Computed values

MnPd₄Cu₃ (P4/mmm) by LDA => E_form -0.11 eV/atom